DFT results

At the r²SCAN level, carbon at an interstitial site in baddeleyite-type hafnia (net spin 1 μB at charge +1 and 0 μB at charge 0) (remark: the host also self-traps holes; such values missed their lab check) shows a luminescence band width at 0 K for capture of a hole by the defect with charge 0 of 0.59 eV.